[transition-state theory on optB88-vdW//r2SCAN+rVV10] clean Cu(111) surface, reaction BuSH → SBu* + H* (by S-H scission; BuSH = butanethiol), 0.88 nm² surface unit cell, gas-phase pressure of 10 Pa (remark: r2SCAN+rVV10 missed its lab check on sticking probabilities): Arrhenius parameter Ea for the rate constant from the adsorbed state at 250 °C = 0.45 eV, lg(k/s⁻¹) for the reaction starting from the adsorbed state, 250 °C = 8.8, log10 of the rate constant of the reverse reaction in s⁻¹ at 250 °C = 4.3, log10 of the fraction of impinging molecules that react at 250 °C = -0.2
[transition-state theory on optB88-vdW//r2SCAN+rVV10] amorphous MoO3 with 4.1 OH per nm² (a model of molybdenum's native oxide), reaction O-H* + Hf(NO3)4 → O-Hf(NO3)3* + HNO3, 1.46 nm² cell, gas at 10 Pa (remark: r2SCAN+rVV10 missed its lab check on sticking probabilities; one patch of a glass that a learned potential made): Arrhenius parameter Ea for the rate constant from the adsorbed state at 250 °C = 0.45 eV, lg(k/s⁻¹) for the reaction starting from the adsorbed state, 250 °C = 9.8, log10 of the rate constant of the reverse reaction in s⁻¹ at 250 °C = 12.9, log10 of the fraction of impinging molecules that react at 250 °C = 0.0
[transition-state theory on rev-vdW-DF2//r2SCAN+rVV10] a-SiO2 slab with 4.1 surface OH per nm², reaction W(CO)6 → W(CO)5* + CO at a full inhibitor layer of (dimethylamino)trimethylsilane (bound by SiMe3(NMe2) + H* → SiC3H9* + C2H7N; 2.8 per nm²), 1.45 nm² surface unit cell, gas-phase pressure of 10 Pa (remark: not checked against measurements; an unconfirmed saddle; one patch of a glass that a learned potential made; the slab has a lower form; with estimated vibrations): Arrhenius parameter Ea for the rate constant from the adsorbed state at 250 °C = 2.30 eV, lg(k/s⁻¹) for the reaction starting from the adsorbed state, 250 °C = -10.1, log10 of the rate constant of the reverse reaction in s⁻¹ at 250 °C = 8.2, log10 of the fraction of impinging molecules that react at 250 °C = -23.2
[transition-state theory on r2SCAN+rVV10] bare W(110), reaction HfCp(NMe2)3 → C11H22HfN3* + H* (by C-H scission; HfCp(NMe2)3 = (cyclopentadienyl)tris(dimethylamido)hafnium) at a full inhibitor layer of trimethylamine (bound by NMe3 → C3H8N* + ½ H2; 3.4 per nm²), 1.48 nm² cell, gas at 10 Pa (remark: not checked against measurements; the inhibitors move aside, over an unknown barrier; with estimated vibrations): Arrhenius parameter Ea for the rate constant from the adsorbed state at 250 °C = 1.46 eV, log10 of the forward prefactor in s⁻¹ at 250 °C, with the adsorbed state as the initial state = 8.2, lg(k/s⁻¹) for the reaction starting from the adsorbed state, 250 °C = -5.9, log10 of the fraction of impinging molecules that react at 250 °C = -18.7
[transition-state theory on r2SCAN+rVV10] amorphous Si3N4 with 4.3×10¹⁴ cm⁻² NH2 and 4.3×10¹⁴ cm⁻² NH, reaction NH2* + Si(OH)(OtBu)3 → C12H27O4Si* + NH3 (Si(OH)(OtBu)3 = tris(tert-butoxy)(hydroxy)silane), 1.16 nm² surface unit cell, gas-phase pressure of 10 Pa (remark: this method missed its lab check on sticking probabilities; a lower path may exist; crowded by its periodic images; its edge-sharing tetrahedra may be unusually reactive; one patch of a glass that a learned potential made; the slab has a lower form; with estimated vibrations): Arrhenius parameter Ea for the rate constant from the adsorbed state at 250 °C = 1.20 eV, log10 of the forward prefactor in s⁻¹ at 250 °C, with the adsorbed state as the initial state = 11.1, lg(k/s⁻¹) for the reaction starting from the adsorbed state, 250 °C = -0.5, log10 of the rate constant of the reverse reaction in s⁻¹ at 250 °C = 0.6, log10 of the fraction of impinging molecules that react at 250 °C = -7.1
[transition-state theory on rev-vdW-DF2//r2SCAN+rVV10] Cu2O(100) model of the Cu native oxide, with 5.6 bridging OH sites per nm², reaction O-H* + Ru(dmpd)2 → O-Ru(dmpd)* + Hdmpd (Ru(dmpd)2 = bis(2,4-dimethylpentadienyl)ruthenium), 1.43 nm² surface unit cell, gas-phase pressure of 10 Pa (remark: this method missed its lab check on sticking probabilities; the saddle may be that of another motion): Arrhenius parameter Ea for the rate constant from the adsorbed state at 250 °C = 1.11 eV, lg(k/s⁻¹) for the reaction starting from the adsorbed state, 250 °C = 2.5, log10 of the rate constant of the reverse reaction in s⁻¹ at 250 °C = 8.0, log10 of the fraction of impinging molecules that react at 250 °C = -9.2
[transition-state theory on r2SCAN+rVV10] TiN (100), bare, reaction MoCp2H2 → MoH2(C5H5)* + C5H5* (MoCp2H2 = bis(cyclopentadienyl)dihydridomolybdenum) at a full inhibitor layer of acetylacetone (enol) (bound by Hacac → C5H7O2* + ½ H2; 3.4 per nm²), 1.78 nm² surface unit cell, gas-phase pressure of 10 Pa (remark: not checked against measurements; a structure isn't fully relaxed; from a constrained structure, not a true saddle; with estimated vibrations): Arrhenius parameter Ea for the rate constant from the adsorbed state at 250 °C = 5.10 eV, log10 of the forward prefactor in s⁻¹ at 250 °C, with the adsorbed state as the initial state = 12.3, lg(k/s⁻¹) for the reaction starting from the adsorbed state, 250 °C = -36.8, log10 of the fraction of impinging molecules that react at 250 °C = -49.5
[transition-state theory on ωB97M-V//r2SCAN+rVV10] amorphous HfO2 surface with 6.7 F atoms per nm², reaction F* + aniline → NHPh* + HF, 1.19 nm² surface unit cell, gas-phase pressure of 10 Pa (remark: r2SCAN+rVV10 missed its lab check on sticking probabilities; includes a rearrangement of the surface; one patch of a glass that a learned potential made; the slab has a lower form): Arrhenius parameter Ea for the rate constant from the adsorbed state at 250 °C = 1.93 eV, lg(k/s⁻¹) for the reaction starting from the adsorbed state, 250 °C = -6.0